Cr2MoVN4 in P3m1 by DFT (PBEsol) => minimum optical phonon frequency ω_min at the Γ point (imaginary modes negative) 164.1 1/cm
Ti3Zn2Cd in Cmmm by DFT (PBEsol) => minimum optical phonon frequency ω_min at the Γ point (imaginary modes negative) 119.5 1/cm
Cd4Mg2Se3STe2 in C2 by DFT (r2SCAN) => minimum optical phonon frequency ω_min at the Γ point (imaginary modes negative) 39.77 1/cm
Hf2AlSi2 in Immm, -1.6% isotropic strain within the (010) plane by DFT (PBEsol) => minimum optical phonon frequency ω_min at the Γ point (imaginary modes negative) 91.26 1/cm
KNaAg2C4N4 in P2/m by PET-OMat-S (machine-learned potential) => minimum optical phonon frequency ω_min at the Γ point (imaginary modes negative) 27.55 1/cm
TiMo2Si2C5 in R3m by DFT (PBEsol) => minimum optical phonon frequency ω_min at the Γ point (imaginary modes negative) 51.49 1/cm
Sc6Bi2SbS3 in C2/m, ε_[010] = -0.8%, uniaxial by MACE-MPA-0 (machine-learned potential) => minimum optical phonon frequency ω_min at the Γ point (imaginary modes negative) 66.11 1/cm
BaSrHgP2 in Cmc2_1 by DFT (PBEsol) => minimum optical phonon frequency ω_min at the Γ point (imaginary modes negative) 51.82 1/cm